Calculated properties

At the r2SCAN meta-GGA level, CaYBC2 (P21/m) shows a formation enthalpy of -0.46 eV per atom. According to r2SCAN meta-GGA, NaB2AsO6 (Fdd2) has a volume per atom of 10.7 Å³/atom. According to anisotropic Eliashberg theory in PBEsol, Heusler LuPd2In (Fm-3m) has a superconducting transition temperature from anisotropic Eliashberg theory of 0.4 K. At the r2SCAN meta-GGA level, KBiO2 (C2/c) (remark: without LO-TO splitting) shows a highest-frequency Γ mode without LO–TO splitting of 537 cm^-1. At the r2SCAN meta-GGA level, ZrAlGe (I4/mmm) shows a formation enthalpy of -0.56 eV per atom. At the r2SCAN meta-GGA level, Ac2IrHg (R3m) shows a formation enthalpy of -0.51 eV per atom. At the r²SCAN+rVV10 level, α-GeSe (Pnma) shows a minimum optical phonon frequency at q = 0 of 35 cm^-1 and a frequency of the highest optical mode at the Γ point (LO–TO splitting included) of 236 cm^-1. According to r2SCAN meta-GGA, Rb2Zr5Se6S2 (P-3m1) has a width of the hyperbolic energy window of 0.79 eV, a CIE 1976 a,b chroma of 16, a CIE 1976 lightness (L*) of 63, an a* (+ red, − green) of 9, a b* color value (+ yellow, − blue) of 13 and a minimum plasma frequency over polarization directions of 0.07 eV. According to DFT (PBE), Y2Zn2In (P4/mbm) has a volume per atom of 23.0 Å³/atom. At the DD-r²SCANH with spin-orbit coupling level, ZnBrCl (Pna21) shows a difference between the lowest direct and fundamental band gaps (E_dir − E_g) in DD-r2SCANH of 0.00 eV. At the r²SCAN, of the electrons alone, at long wavelengths level, K3Au3As2 (R-3m) shows a birefringence Δn of 0.688 and an index of refraction (n) of 2.958. At the r²SCAN+rVV10 level, Li2Si5O11 (Aem2) shows a volume per atom of 12.3 Å³/atom. According to DD-RSH-CAM with spin-orbit coupling, Cs2Te2S (Cc) has a calculated difference between the lowest direct and fundamental band gaps (E_dir − E_g) in DD-RSH-CAM of 0.05 eV. At the optB86b-vdW level, BN (P-6m2) shows a magnetization M of 0.00 Bohr magnetons per atom. According to DFT (PBEsol), Sc2PbC (P63/mmc) has a logarithmic average phonon frequency ω_log of 18.0 meV and a λ⟨ω²⟩ of 313 meV². According to r²SCAN, for one domain at 0 K, Sr2AlHO3 (I4mm) has an abs(d_33) of 13.4 pC/N. According to rev-vdW-DF2, PdTe2 (P-3m1) has a formation enthalpy of -0.34 eV per atom. Experiment gives PdTe2 (P-3m1) a formation enthalpy of -75.75 kJ/mol, or -0.2617 eV/atom (298.15 K, solution calorimetry). At the r2SCAN meta-GGA level, ThTe4 (P4/mcc) shows a width of the hyperbolic energy window of 0.00 eV, a CIE 1976 a,b chroma of 5, a CIE 1976 lightness (L*) of 72, an a* (+ red, − green) of -4, a b* color value (+ yellow, − blue) of 3 and a total solar absorptance of a smooth, flat surface of 58 %. According to r²SCAN+rVV10, SbSeI (Pnma) has a minimum optical phonon frequency at q = 0 of 25 cm^-1 and a frequency of the highest optical mode at the Γ point (LO–TO splitting included) of 223 cm^-1. According to HSE06 hybrid DFT, LiNbPtZn (F-43m) has a calculated smallest direct gap of 1.32 eV. At the HSE06 hybrid DFT level, Cs2Ge2Br3Cl3 (P3m1) shows a calculated smallest direct gap of 4.33 eV. At the DFT (PBEsol) level, rock-salt ZrN (Fm-3m) shows an electrical resistivity of a square nanowire 8 nm wide at room temperature of 17.1 μΩ cm. According to HSE06 with spin-orbit coupling, Sb2BrClF4 (Pm) has a proportion of conduction band edge spin polarization along one axis, HSE06 hybrid functional of 91 %, a HSE06 spin-splitting energy ΔE at the CBM of 57 meV, an E_g (HSE06+SOC) of 4.84 eV, a HSE06 spin splitting at the valence band maximum of 79 meV, an α_R (CBM, HSE06) of 0.59 eV Å and a HSE06-calculated overall uniaxial share of spin polarisation at the conduction band edge of 91 %. According to r²SCAN with independent particles and HSE06's gap, at long wavelengths, As8O4 (I-42m) has a long-wavelength birefringence in the independent-particle approximation of 0.031 and a static refractive index in the independent-particle approximation of 2.64. According to r²SCAN+rVV10, for the best-conducting or the mean polarisation, Ca2TaON2 (P-3m1) has a photon energy at which the interband ε_2 reaches 1 for the best-conducting or the mean polarization of 1.50 eV and an E_pl of the lowest plasmon mode (best-conducting or average polarization) of 1.65 eV. According to r²SCAN+D4, PtHfSe2S2 (R-3m) has a modulus of rigidity of 20.7 GPa and an E of 52.2 GPa. According to r2SCAN meta-GGA, Zr2SeS2 (C2/m) has a width of the hyperbolic energy window of 0.00 eV, a CIE 1976 a,b chroma of 4, a CIE 1976 lightness (L*) of 59, an a* (+ red, − green) of -4, a b* color value (+ yellow, − blue) of -2 and a minimum plasma frequency over polarization directions of 3.45 eV. At the r2SCAN meta-GGA level, NaZrO(PO4) (C2/c) shows a mass per unit volume of 3.65 g/cm³, an energy relative to competing phases of 17 meV/atom and a cohesion energy of 5.98 eV per atom. According to r²SCAN+rVV10, Li2La2Ge2I3 (P-3m1) has a volume per atom of 28.2 Å³/atom. At the r2SCAN meta-GGA level, Ba2NiSi (Pmmn) shows a √⟨v_F²⟩ of 3.49 10⁵ m/s. According to DFT (PBEsol), LiPt2Be (Fm-3m) has an electrical resistivity due to phonon scattering at room temperature along the least resistive direction, with spin-orbit interaction of 2.98 μΩ cm, a resistivity anisotropy ρ_max/ρ_min with SOC of 1, a phonon contribution to the resistivity at 77 K (Ziman formula, spin-orbit effects included) of 0.43 μΩ cm, a phonon-limited temperature coefficient of resistivity α (300 K, SOC included) of 0.4 % per K, a Drude relaxation time at room temperature with spin-orbit coupling of 30.6 fs and a PBEsol plasma energy including spin-orbit coupling of 7.32 eV. At the r²SCAN+rVV10, at 0 K, by one route level, PbGe2Se2S (Cc) shows a P_sp of 70.5 μC cm⁻².